Calculated properties

Within the study of doping limits (r2SCAN, against HSE06's band edges), ordered CdTe$_{0.25}$Se$_{0.75}$ in Pmm2 is found to have an n-type doping limit below the CBM of -0.86 eV, a p-type Fermi level limit above E$_{v}$ of -0.19 eV and a min(n-type doping limit below CBM, p-type doping limit above VBM) of -0.86 eV.

Within the study of doping limits (r2SCAN, against HSE06's band edges), thulium carbodiimide (Tm$_{2}$(CN$_{2}$)$_{3}$) in C2/m is found to have an n-type doping limit below the CBM of -0.03 eV, a p-type Fermi level limit above E$_{v}$ of 1.05 eV and a higher of the two doping limits, each measured into the gap from its band edge of 1.05 eV.

chalcopyrite-type LiPN$_{2}$ was studied in the study of doping limits (r2SCAN, against HSE06's band edges), where its n-type doping limit below the CBM equals 0.30 eV, its p-type Fermi level limit above E$_{v}$ equals 0.82 eV and its min(n-type doping limit below CBM, p-type doping limit above VBM) equals 0.30 eV.

Within the study of doping limits (r2SCAN+rVV10, against HSE06's band edges), CuCdAlTe3 in Cm is found to have an n-type doping limit below the CBM of 0.814 eV and a p-type Fermi level limit above E$_{v}$ of -0.09 eV.

Within the study of doping limits (r2SCAN, against HSE06's band edges), germanium (Ge) is found to have an n-type doping limit below the CBM of -0.43 eV, a p-type Fermi level limit above E$_{v}$ of -1.67 eV and a min(n-type doping limit below CBM, p-type doping limit above VBM) of -1.67 eV.

KInTe$_{2}$ (potassium indium telluride) in I4/mcm was studied in the study of doping limits (r2SCAN+rVV10, against HSE06's band edges), where its n-type doping limit below the CBM equals -0.401 eV.

Within the study of doping limits (r2SCAN+rVV10, against HSE06's band edges), Bi$_{3}$SbTe$_{6}$ in R-3m is found to have an n-type doping limit below the CBM of 0.01 eV and a p-type Fermi level limit above E$_{v}$ of -0.26 eV.

Within the study of doping limits (r2SCAN, against HSE06's band edges), rubidium peroxide (Rb$_{2}$O$_{2}$) in Immm is found to have an n-type doping limit below the CBM of 1.03 eV and a p-type Fermi level limit above E$_{v}$ of -0.56 eV.

ordered Sc$_{0.5}$Ga$_{0.5}$N in Pna2$_{1}$ was studied in the study of doping limits (r2SCAN, against HSE06's band edges), where its n-type doping limit below the CBM equals 0.45 eV and its p-type Fermi level limit above E$_{v}$ equals 0.97 eV.

SbSe$_{2}$ in C2/m was studied in the study of doping limits (r2SCAN+rVV10, against HSE06's band edges), where its n-type doping limit below the CBM equals 0.51 eV, its p-type Fermi level limit above E$_{v}$ equals -0.38 eV and its higher of the two doping limits, each measured into the gap from its band edge equals 0.51 eV.

Zr$_{2}$N$_{2}$Se in P6$_{3}$/mmc was studied in the study of doping limits (r2SCAN, against HSE06's band edges), where its n-type doping limit below the CBM equals -1.422 eV and its p-type Fermi level limit above E$_{v}$ equals -0.06 eV.

Within the study of doping limits (r2SCAN, against HSE06's band edges), BaTiN2 in P4/nmm is found to have an n-type doping limit below the CBM of -1.03 eV, a p-type Fermi level limit above E$_{v}$ of 0.40 eV and a min(n-type doping limit below CBM, p-type doping limit above VBM) of -1.03 eV.